Calculated properties

According to r2SCAN+rVV10, a parallel-plate capacitor of wurtzite-type Al0.75Sc0.25N(0001) with both W(110) plates grounded (8 cation planes thick, ordered alloy with zigzag chains of the rarer cation, bcc W strained to fit the film, abrupt single-domain model, at the interface that the polarization points away from) (remark: not checked against measurements; the electrode is strained by up to 6.7%) has an areal density of Sc(film)–W(electrode) contacts of 12.5 per nm², a length of the shortest contact between scandium in the film and tungsten in the electrode of 2.84 Å and an average Sc–W contact length (Sc in the film, W in the electrode) of 3.31 Å.